First-principles data

When the isolated neutral Kr–Bi diatomic system (lowest-energy electronic solution found, vs. two non-interacting atoms) is calculated with scalar-relativistic CCSD(T) (remark: not checked against measurements), the interaction potential at an internuclear distance of 0.45 Å is 4972.5 eV, the interaction potential at an internuclear distance of 0.5 Å is 3552.0 eV, the interaction potential at an internuclear distance of 0.6 Å is 1945.5 eV, the interaction potential at an internuclear distance of 0.7 Å is 1150.3 eV, the interaction potential at an internuclear distance of 0.8 Å is 704.5 eV and the interaction potential at an internuclear distance of 0.9 Å is 439.8 eV.
We ran rev-vdW-DF2 on AlH(N(CH$_3$)$_2$) adsorbed at the Al-terminated (100) face of RuAl (remark: this method missed its lab check) and found that its ΔE$_{form}$ (ref. Al(s), CH$_4$(g), NH$_3$(g), H$_2$(g)) is 0.36 eV.